| crystal | space group | case | method | remark | surface energy [J/m2] |
|---|---|---|---|---|---|
| (010) Sr2PtZn surface | Amm2 | 4.4 Å slab | PET-MAD-S 1.6 (machine-learned potential) | - | 0.56 |
| (100) Pb5Se2Te3 surface | Immm | 4.4 Å slab | CHGNet 0.3.0 (machine-learned potential) | doubtful: the cells may differ in a second way, such as a distortion that only some of them made, so their differences needn't come from the stated change | 0.15 |
| Hf2Zr7 | P-62m | (10-10) surface, 14.9 Å film | WC | doubtful: it includes the strain energy of another functional's geometry | 1.92 |
| (010) Pb3SnSSe3 surface | Cm | 4.2 Å slab | HSE12+SOC | doubtful: it includes the strain energy of another functional's geometry | 0.12 |
| (11-20) NaLiBe2As2 surface | P-3m1 | 5.7 Å slab | DFT-r2SCAN | - | 0.84 |
| (110) AuCu2Zn surface | Pmm2 | 4.3 Å slab | MACE-MPA-0 (machine-learned potential) | - | 0.79 |
| (111) Cu2P surface | Fm-3m | 6.2 Å slab | DFT-PBEsol | - | 0.93 |
| (100) CoNiSi4 surface | Pmmn | 7.5 Å slab | DFT (LDA) | doubtful: it includes the strain energy of another functional's geometry | 1.93 |
| (010) Ti2VSi2Ge surface | Cmmm | 10.7 Å slab | DFT-r2SCAN | - | 1.08 |
| (110) NbCoNiAl surface | F-43m | 8.3 Å slab | DFT-HSE06 | doubtful: it includes the strain energy of another functional's geometry | 2.29 |
| (100) Ga5PAs2Sb2 surface | I-4m2 | 4.1 Å slab | r2SCAN+SOC | doubtful: it includes the strain energy of another functional's geometry | 0.51 |
| (010) Mg2CdTe3 surface | Cc | 20.5 Å slab | DFT-PBEsol | - | 0.32 |